r2SCAN+rVV10 gives C<sub>15</sub>H<sub>14</sub>O<sub>2</sub> [P-1, triclinic] a heat of formation of -0.15 eV atom⁻¹.
r2SCAN predicts that In<sub>3</sub>Sc<sub>2</sub>La [P4/mmm, tetragonal] has a heat of formation of -0.56 eV atom⁻¹.
r2SCAN gives YSc2Au4In [R-3m] a heat of formation of -0.77 eV atom⁻¹.
r2SCAN+rVV10 predicts that C<sub>28</sub>H<sub>30</sub>N<sub>4</sub>NiO<sub>8</sub> [P-1, triclinic] has a heat of formation of -0.31 eV atom⁻¹.
r2SCAN gives AgRb<sub>3</sub>O<sub>3</sub> [P-1, triclinic] a heat of formation of -1.01 eV atom⁻¹.
r2SCAN predicts that NpMnTlS<sub>4</sub> [P2<sub>1</sub>/m, monoclinic] has a heat of formation of -1.15 eV atom⁻¹.
r2SCAN+rVV10 predicts that TlIBr5 [P-1] has a heat of formation of -0.28 eV atom⁻¹.
r2SCAN gives LaNi2 [P6/mmm] a heat of formation of -0.26 eV atom⁻¹. Experimentally, LaNi2 (phase not stated) has a formation enthalpy of -59.9 kJ/mol.
r2SCAN+U predicts that Cr<sub>3</sub>P<sub>4</sub>O<sub>14</sub> [P-1, triclinic] has a heat of formation of -2.34 eV atom⁻¹.
r2SCAN predicts that Pd5Ag4Au [P4/mmm] has a heat of formation of -0.07 eV atom⁻¹.
r2SCAN predicts that PtPd<sub>5</sub>Sr<sub>4</sub>P<sub>6</sub> [Immm, orthorhombic] has a heat of formation of -1.01 eV atom⁻¹.
r2SCAN predicts that AlScB<sub>4</sub> [Cmmm, orthorhombic] has a heat of formation of -0.53 eV atom⁻¹.
r2SCAN+U predicts that FeLi<sub>2</sub>F<sub>4</sub> [P2<sub>1</sub>/c, monoclinic] has a heat of formation of -2.87 eV atom⁻¹.
r2SCAN gives Pd<sub>3</sub>SrSb [Imma, orthorhombic] a heat of formation of -0.67 eV atom⁻¹.
r2SCAN+rVV10 gives Cs2ThBr4Cl2 [C2/m] a heat of formation of -2.24 eV atom⁻¹.
r2SCAN predicts that NaBaB5O9 [P21/c] has a heat of formation of -2.73 eV atom⁻¹.
r2SCAN gives Nb<sub>5</sub>ZrBa<sub>3</sub>O<sub>12</sub> [P4/nmm, tetragonal] a heat of formation of -3.00 eV atom⁻¹.
r2SCAN predicts that AlPtSr<sub>2</sub>O<sub>6</sub> [R-3m, rhombohedral] has a heat of formation of -2.30 eV atom⁻¹.
r2SCAN+rVV10 predicts that Pu<sub>2</sub>CrTl<sub>3</sub>Se<sub>6</sub> [C2/m, monoclinic] has a heat of formation of -1.12 eV atom⁻¹.
r2SCAN predicts that Ga<sub>4</sub>CuNi<sub>3</sub>Ca<sub>2</sub> [P-4m2, tetragonal] has a heat of formation of -0.41 eV atom⁻¹.
r2SCAN+U+rVV10 predicts that Sn<sub>2</sub>CrTlCl<sub>8</sub> [P-1, triclinic] has a heat of formation of -1.22 eV atom⁻¹.
r2SCAN+U+rVV10 gives NiOF<sub>3</sub> [P-1, triclinic] a heat of formation of -1.40 eV atom⁻¹.
r2SCAN+U predicts that Co<sub>3</sub>As<sub>2</sub>O<sub>8</sub> [I-4, tetragonal] has a heat of formation of -1.42 eV atom⁻¹. In the lab, Co3As2O8 (phase not stated) shows a formation enthalpy of -1864.3 kJ/mol (298.15 K).
r2SCAN+rVV10 gives Ba2SrPd4Sb3 [P-4m2] a heat of formation of -0.90 eV atom⁻¹.
r2SCAN predicts that ZnMg<sub>2</sub>Ba<sub>3</sub> [P4/mmm, tetragonal] has a heat of formation of -0.08 eV atom⁻¹.
r2SCAN predicts that In<sub>3</sub>Pd<sub>2</sub>Ca<sub>3</sub> [P-62m, hexagonal] has a heat of formation of -0.64 eV atom⁻¹.
r2SCAN gives V2Ru5Si [Pbam] a heat of formation of -0.43 eV atom⁻¹.
r2SCAN gives MgAuAl [Pnma] a heat of formation of -0.52 eV atom⁻¹.
r2SCAN+U predicts that V<sub>2</sub>FeRaNa<sub>2</sub>O<sub>8</sub> [C2/m, monoclinic] has a heat of formation of -2.45 eV atom⁻¹.
r2SCAN predicts that Mn<sub>4</sub>Sr<sub>3</sub>Ge<sub>4</sub> [I-43m, cubic] has a heat of formation of -0.47 eV atom⁻¹.
r2SCAN+rVV10 gives VRbS<sub>3</sub> [Cmc2<sub>1</sub>, orthorhombic] a heat of formation of -1.14 eV atom⁻¹.
r2SCAN+U+rVV10 predicts that VKCl<sub>3</sub> [P6<sub>3</sub>/mmc, hexagonal] has a heat of formation of -1.89 eV atom⁻¹. Experimentally, VKCl3 (phase not stated) has a formation enthalpy of -235.1 kcal/mol.